Zn3Ga3Si2TaO14 [P321] by mTASK → calculated energy gap 4.7 eV
In₃GaAs₄ [#115], -0.75% equibiaxial strain in (110) by PET-OMAD-S (machine-learned potential) → volume per atom 27 Å³ per atom
beta-manganese monoboride, -1% equibiaxial strain in (100) by PBEsol+DMFT → largest persistent d-electron local moment in the paramagnet 1.170 μB, instantaneous d-shell moment (maximum over sites) 2.206 μB, quasiparticle mass enhancement 2.761
Cd₄Se₃S [#215] by TASK → calculated energy gap 2.1 eV